Calculated properties

CsRh2P2 [I4/mmm, #139]
functional: PBE
mass density: 5.86 g/cm3
cohesive energy: 4.59 eV/atom
N(E_F): 0.30 per eV per atom